Compound; Symmetry; Theory; Theoretical smallest direct gap [eV]
Ga3Al2N4P; Cm; r2SCAN meta-GGA; 0.938
Y2Sc2GaN5; Immm; HSE06 hybrid DFT; 1.858
CO2; Pnma; r2SCAN+D3(BJ)-ATM; 7.401
RbK3Zn2Se4; Cm; DFT (PBEsol); 2.166